compound; space group; system; method; remark; ΔEf [eV]
Mg3Rh2NiIn3; P-62m, no. 189; neutral Ni-on-Rh antisite (Ni(Rh)), relative to the pure elements, supercell of 27 atoms; SOGGA; doubtful: it includes the strain energy of another functional's geometry; 0.75
CaLa3Te4; Cmmm, no. 65; neutral vacant Ca site (Va(Ca)), relative to the pure elements, supercell of 32 atoms; DFT-r2SCAN; -; 1.48
NbW3S2Se6; Imm2, no. 44; neutral Se-on-S antisite (Se(S)), relative to the pure elements, supercell of 24 atoms; r2SCAN+D3(BJ); -; 0.52
In6NP5; Pmm2, no. 25; neutral vacant P site (Va(P)) (site 3 of 3), relative to the pure elements, supercell of 24 atoms; SevenNet-l3i5 (machine-learned potential); -; 2.00